| Compound | Space group | Method | Density of electronic states g(E) within roughly 0.2 eV on either side of the Fermi level [states/eV per atom] | ⟨vF⟩ [10⁵ m/s] |
|---|---|---|---|---|
| NbMoCN | #156 | rSCAN | 0.296 | 3.393 |